DFT results

Crystal	System	Method	Remark	Full-layer coverage, until sites run out or further molecules gain over 0.5 eV less than the first [molecules per nm²]
OH-terminated monoclinic HfO<sub>2</sub>(-111) (2.3 terminal and 2.3 bridging OH nm⁻²)	inhibitor layer of (dimethylamino)trimethylsilane (bound by SiMe3(NMe2) + H* → SiC3H9* + C2H7N), A = 1.31 nm² per cell	r2SCAN+rVV10	this method missed its lab check on layers' densities and losses	3.1